First-principles data

Au (gold) (No. 229) / PBE / lattice parameter a 3.316 Å / ρ 17.95 g/cm³ / mean nearest-neighbour distance 2.871 Å; vs lab value: Au (ccp, Fm-3m): density 19.32 g/cm³ (293 K)
Nb₂HfGeO₈ (No. 8) / LDA / calculated E_gap 1.42 eV